Computed values

At the LDA level, Ce2InGe2 in P4/mbm shows a density of states within about 0.4 eV of the Fermi level of 3.719 states/eV per atom, a spin polarisation near the Fermi level of 35.72 % and a largest spin moment on one atom of 0.473 μB.
According to SOGGA, cobalt on the germanium site in TaGe2 in P3_212 (sublattice concentration 1/18) has a density of states within about 0.4 eV of the Fermi level of 0.405 states/eV per atom, a spin polarisation near the Fermi level of -16.25 %, a net spin moment of the cell of 1.179 μB and a largest spin moment on one atom of 1.041 μB.
At the LDA level, a neutral lanthanum monovacancy in CaLaAgSi3 in Fmmm (24-atom supercell) shows a density of states within about 0.4 eV of the Fermi level of 0.310 states/eV per atom.
According to BEEF-vdW, Nb3AgHg in Fmm2 has a density of states within about 0.4 eV of the Fermi level of 0.649 states/eV per atom and an energy of mixing from Nb3Ag2 and Nb3Hg2 in the I4/mmm structure of -15.59 meV/atom.
At the r2SCAN+D3(BJ)-ATM level, YB in R-3m shows a density of states within about 0.4 eV of the Fermi level of 0.698 states/eV per atom.
At the HSEsol level, niobium on the vanadium site in Zr2V3Cr in R-3m (sublattice concentration 1/12) shows a density of states within about 0.4 eV of the Fermi level of 0.784 states/eV per atom.
According to LDA, a neutral Ni-on-Mg antisite in Mg2Ni3B in R-3m (24-atom cell) has a density of states within about 0.4 eV of the Fermi level of 0.602 states/eV per atom.
At the HISS level, selenium on the fluorine site in SrAuF4 in I4/mcm (sublattice concentration 1/16) shows a density of states within about 0.4 eV of the Fermi level of 0.304 states/eV per atom.
At the r²SCAN level, Co2Rh4Ni5 in P-1 shows a density of states within about 0.4 eV of the Fermi level of 1.048 states/eV per atom, a spin polarisation near the Fermi level of -47.34 % and a largest spin moment on one atom of 2.170 μB.
According to r2SCAN+SOC, hafnium on the niobium site in Ti3Nb2Ru5 in P-1 (sublattice concentration 1/6) has a density of states within about 0.4 eV of the Fermi level of 0.610 states/eV per atom.
According to optB88-vdW, zinc on the aluminum site in YPt2Al3 in P-3m1 (sublattice concentration 1/27) has a density of states within about 0.4 eV of the Fermi level of 0.393 states/eV per atom.
At the vdW-DF-C09 level, SrGa6 in P4/nbm shows a density of states within about 0.4 eV of the Fermi level of 0.252 states/eV per atom.
According to mBEEF, Mg4RhGa in I4/mcm has a density of states within about 0.4 eV of the Fermi level of 0.367 states/eV per atom.
According to PBEsol, Mg7In2Ga2 in C2/m has a density of states within about 0.4 eV of the Fermi level of 0.366 states/eV per atom.
At the BLYP level, tantalum on the copper site (site 2 of 2) in Cu3AsSe4 in I-42m (sublattice concentration 1/15) shows a density of states within about 0.4 eV of the Fermi level of 0.391 states/eV per atom.
At the vdW-DF2 level, zinc on the germanium site in Pd2Ge in I4/mmm (sublattice concentration 1/8) shows a density of states within about 0.4 eV of the Fermi level of 0.432 states/eV per atom.
At the r²SCAN level, TiRhPtAu in I-4m2 shows a density of states within about 0.4 eV of the Fermi level of 0.541 states/eV per atom.
At the LDA level, a neutral palladium monovacancy (site 5 of 6) in Pd15AuIn4 in P4/mmm (40-atom supercell) shows a density of states within about 0.4 eV of the Fermi level of 0.805 states/eV per atom.
According to PBEsol, gold on the silver site (next to 6 Ag and 6 Co) in Co5Ag3 in P1 (sublattice concentration 1/12) has a density of states within about 0.4 eV of the Fermi level of 1.111 states/eV per atom, a spin polarisation near the Fermi level of -72.01 %, a net spin moment of the cell of 33.78 μB and a largest spin moment on one atom of 1.756 μB.
At the HSE06 level, Zr substituting for Ta in Ta4WRu3 in I4/mmm (1 in 16) shows a density of states within about 0.4 eV of the Fermi level of 0.517 states/eV per atom.
At the MS1 level, FeCoNiAl in F-43m shows a density of states within about 0.4 eV of the Fermi level of 0.645 states/eV per atom, a spin polarisation near the Fermi level of -53.71 % and a largest spin moment on one atom of 3.014 μB.
According to LDA, RuC2 in Pmmn has a density of states within about 0.4 eV of the Fermi level of 0.505 states/eV per atom.
According to HSE06, a neutral lanthanum antisite on the indium site in LaY2InO in P4/mmm (30-atom supercell) has a density of states within about 0.4 eV of the Fermi level of 0.562 states/eV per atom.
At the PBEsol level, HfZr4N in P-1 (remark: doubtful: it relaxed to a cell whose proportions differ from the given one's by over 8%) shows a density of states within about 0.4 eV of the Fermi level of 0.854 states/eV per atom, a shear modulus (Hill average) of 59.43 GPa, a Young's modulus (Hill average) of 153.6 GPa, a Poisson's ratio (Hill average) of 0.292, a longitudinal speed of sound in a polycrystal of 5.027 km/s and a transverse speed of sound in a polycrystal of 2.722 km/s.
According to r²SCAN, nitrogen on the oxygen site in NiTeO in P4/nmm (12.5% N doping) has a density of states within about 0.4 eV of the Fermi level of 0.622 states/eV per atom.
According to r²SCAN, ordered Zr2.5Ti0.5Sn in Pm has a density of states within about 0.4 eV of the Fermi level of 0.878 states/eV per atom and an energy of mixing from Ti3Sn and Zr3Sn in the Pmmn structure of 16.27 meV/atom.
At the TASK level, a neutral lithium monovacancy (next to 4 Li and 4 Tl) in Li3Tl in Fm-3m (32-atom supercell) shows a density of states within about 0.4 eV of the Fermi level of 0.350 states/eV per atom.
According to HSEsol, Cr substituting for Ti (7-fold site) in Ti5Se4 in I4/m (1 in 15) has a density of states within about 0.4 eV of the Fermi level of 0.484 states/eV per atom.
At the PBEsol level, VNi4Si3 in P4/mmm shows a density of states within about 0.4 eV of the Fermi level of 0.705 states/eV per atom.
According to r2SCAN+rVV10, MoReS4 in Pmmn has a density of states within about 0.4 eV of the Fermi level of 0.419 states/eV per atom.
According to r2SCAN+D3(BJ), scandium on the vanadium site in 2H-VS2 in P6_3/mmc (sublattice concentration 1/8) has a density of states within about 0.4 eV of the Fermi level of 0.312 states/eV per atom, a spin polarisation near the Fermi level of 30.23 %, a net spin moment of the cell of 6.032 μB and a largest spin moment on one atom of 1.046 μB.
According to r²SCAN, titanium on the zirconium site (7-fold site) in Zr5Te4 in I4/m (sublattice concentration 1/15) has a density of states within about 0.4 eV of the Fermi level of 0.648 states/eV per atom.